Calculated properties

At the DFT (PBEsol) level, the band of the bend of GeH bonded to Ge and Si (the higher in wavenumber of 2 such; one mode per cell) at the reacting site after the step GeH3* → GeH* + H2(g) (at the two atoms of one dimer (Ge-GeH3 and Ge-H)) on otherwise H-covered Si(001)-2×1 (2.4 nm² cell) (remark: not checked against measurements; the product may have lower forms; rough, from few k-points) shows an infrared band strength per cell, summed over the two in-plane axes of 520 km/mol.

According to r2SCAN+rVV10 on rescaled rev-vdW-DF2 geometries, atomic O on the Si-terminated IrSi(011) surface (axes b < a < c, 1.3 O atoms/nm², most stable site) (remark: the same calculation in rev-vdW-DF2 missed its lab check on pure metals) has an adsorption energy of O relative to H₂O(g) − H₂(g) (negative = exothermic) of 0.02 eV.

At the r2SCAN+rVV10 level, an O dangling bond (backed by two Al) near the interface of amorphous Al2O3 on monolayer MoS2 (1.7 Å into the amorphous Al2O3 from interface 1, Fermi level at the VBM of monolayer MoS2, against H2 molecules) (remark: one site in one model; not checked against measurements) shows a formation energy relative to the H-passivated site (q = -1) of 2.97 eV.

At the r2SCAN+rVV10 on rescaled rev-vdW-DF2 geometries level, W in place of one Cu atom in the top plane of the Cu(100) surface (remark: the same calculation in rev-vdW-DF2 missed its lab check on pure metals) shows a W_Cu defect formation energy with chemical potentials from solid W and solid Cu of 3.36 eV and an energy of segregation from the corresponding site 5.4 Å deep to this site (negative if favorable) of 1.15 eV.